Crystal; Space group; Theory; V/N [Å^3/atom]
AcScGeO5; C2/c; DFT (r2SCAN); 14